Simulation summary

Formula	Symmetry	Case	Functional	Computed widest gap in the density of states around E$_{F}$ [eV]	Computed electronic gap between occupied and empty levels [eV]
HfZrO4	P-4m2	neutral O vacancy (next to 2 Zr), under -1% of biaxial strain in the (001) plane, 24-atom cell	HSE06@PBE	3.666	2.088